First-principles data

crystal & system & theory & remark & result \\
\hline
amorphous Si2N2O with 1.7 NH2, 3.4 OH and 3.4 NH per nm² & O atom (in C5HF6O2, which has no bond to the surface; bonded to C; accepting an H bond from O; one of 2 alike) of reacted hexafluoroacetylacetone (enol) (split into C5HF6O2 (with no bond to the surface) and H (on N)), coverage 0.85 per nm² & r²SCAN ΔSCF on r²SCAN+rVV10 geometries & its lab check passed, but had no case like this; one small patch, and a learned potential made the glass; the surface is metastable, as it has a lower form; other products may be lower & O 1s binding energy (referenced to the vacuum level of the adsorbate-free surface, calibrated to one measured line) 535.96 eV; XPS chemical shift of O 1s from the substrate component -0.39 eV; ΔBE_initial(O 1s) vs. substrate peak -0.31 eV; final-state contribution to the O 1s core-level shift relative to the substrate peak -0.08 eV \\
bare monoclinic ZrO2(-111) & surface O atom (bonded to 2 Zr, and to Mo of the adsorbate; 0.2 Å above the adsorbate-free surface's top heavy atom) beside intact adsorbed MoO2Cl2, coverage 0.75 per nm² & HSE06 ΔSCF on r²SCAN+rVV10 geometries & its lab check passed, but had no case like this; at best metastable, as a reacted form is lower & O 1s binding energy (referenced to the vacuum level of the adsorbate-free surface, calibrated to one measured line) 535.55 eV; XPS chemical shift of O 1s from the substrate component 0.37 eV \\
monoclinic HfO2(010) between W(110) electrodes & O atom (bonded to 3 Hf at 2.04 to 2.12 Å; 4.3 Å into the monoclinic HfO2(010) from the electrode's outer plane) in a stack & LAK ΔSCF on r²SCAN geometries & atoms' shifts narrowly missed their lab check; one small model of the interface; the oxide's binding energies are probably too high & XPS binding energy of O 1s with respect to the Fermi level, calibrated to a single experimental line 530.56 eV \\
clean MgO(100) slab & surface O atom (bonded to 4 Mg, and to Si of the adsorbate; 0.5 Å above the adsorbate-free surface's top heavy atom) beside reacted SiMe3Cl (split into C3H9Si (on O) and Cl (on Mg)), surface coverage 0.71 nm⁻² & PBEsol ΔSCF on r²SCAN+rVV10 geometries & its lab check passed, but had no case like this; other products may be lower & O 1s binding energy (referenced to the vacuum level of the adsorbate-free surface, calibrated to one measured line) 535.91 eV; XPS chemical shift of O 1s from the substrate component 1.87 eV \\
Ru(0001) with one fcc-bound H atom per top-layer Ru atom & O atom (in HO4Ru; bonded to Ru; one of 2 alike) of reacted RuO4 (turned into HO4Ru (with H from the slab, on Ru)), surface coverage 0.99 nm⁻² & RPBE ΔSCF on r²SCAN+rVV10 geometries & its lab check passed, but had no case like this; other products may be lower & Fermi-referenced O 1s XPS binding energy calibrated to a single measured peak 529.35 eV \\
clean amorphous InGaZnO4 surface & surface O atom (bonded to H and 2 Ga; 0.4 Å below the adsorbate-free surface's top heavy atom) beside reacted H2S (split into SH (on Zn) and H (on O)), surface coverage 0.86 nm⁻² & HSE06 ΔSCF on r²SCAN+rVV10 geometries & its lab check passed, but had no case like this; one small patch, and a learned potential made the glass; other products may be lower & O 1s binding energy (referenced to the vacuum level of the adsorbate-free surface, calibrated to one measured line) 539.40 eV; XPS chemical shift of O 1s from the substrate component 3.36 eV \\
gaseous diethyl ether (Et2O) & O atom (bonded to 2 C), isolated molecule & PBEsol ΔSCF on r²SCAN+rVV10 geometries & - & O 1s photoelectron peak position on a vacuum-referenced binding-energy scale calibrated with one experimental line 538.21 eV; oxygen 1s core-electron binding energy shift (ΔCEBE) from O bonded to 2 H in gaseous H2O -1.70 eV \\
OH-terminated α-cristobalite SiO2(101) bearing 4.9 single Si–OH groups per square nanometer & surface O atom (bonded to H and Si, and to Ga of the adsorbate; donating an H bond to O; 0.1 Å below the adsorbate-free surface's top heavy atom) beside the adsorbed product of the step O-GaEt2* + H2O → O-GaEt(OH)* + C2H6 (earlier: GaEt3 binds at O-H and loses Et as C2H6), surface coverage 0.61 nm⁻² & HSE06 ΔSCF on r²SCAN+rVV10 geometries & its lab check passed, but had no case like this; the product may have lower forms & O 1s binding energy (referenced to the vacuum level of the adsorbate-free surface, calibrated to one measured line) 539.50 eV; XPS chemical shift of O 1s from the substrate component 1.55 eV \\